Calculated properties

Mg at a Σ = 13 (431)[$\bar{1}$11] symmetric tilt GB in face-centred cubic Cu (1 solute atom per 0.98 nm²) was studied in PBEsol (remark: only its sign in r2SCAN was checked against measurements), where its Rice-Wang change in the work of separation per solute atom (negative if embrittling) (solute at its most stable site on either fracture surface) equals -0.17 eV. Within r2SCAN, Mg at the coincidence boundary between Ru (0001) and 3C-SiC (111) terminated by Si (0.76 nm² of interface per solute atom, surface cell ratio 4:3, relative rotation 30°, residual SiC strain 1.4% / 1.4%) (remark: this method missed its lab check; an idealized interface, with no sites tried inside the SiC) is found to have a Rice-Wang change in the work of separation per solute atom (negative if embrittling) (solute on the Ru fracture surface) of -0.54 eV and a change in the work of separation per area (solute on the Ru fracture surface) of -0.11 J/m². Within PBEsol, In at the Σ11 symmetric tilt grain boundary of bcc Mo with boundary plane (113) and tilt axis [1$\bar{1}$0] (1 solute atom per 0.99 nm²) (remark: only its sign in r2SCAN was checked against measurements) is found to have a Rice-Wang change in the work of separation per solute atom (negative if embrittling) (solute left where the cleavage finds it) of -0.89 eV. Within r2SCAN, Ni at the Ir(111)/TiN(111) coincidence interface with N-terminated TiN (1.02 nm² of interface per solute atom, surface cell ratio 16:13, relative rotation 13.9°, residual TiN strain 0.8% / 0.8%) (remark: this method missed its lab check; an idealized interface, with no sites tried inside the TiN) is found to have a Rice-Wang change in the work of separation per solute atom (negative if embrittling) (solute on the Ir fracture surface) of -0.92 eV and a change in the work of separation per area (solute on the Ir fracture surface) of -0.14 J/m². Ag at the Σ13 (31-40)[0001] symmetric tilt grain boundary in hcp Ru (one solute atom per 0.83 nm²) was studied in PBEsol (remark: only its sign in r2SCAN was checked against measurements), where its Rice-Wang change in the work of separation per solute atom (negative if embrittling) (solute left where the cleavage finds it) equals -0.89 eV.